Calculated properties

MgSnCoF₆(112̄0) slab (P312, no. 149), 5.3 Å film by HISS -> maximum spin magnetic moment on a single atom 2.674 μ_B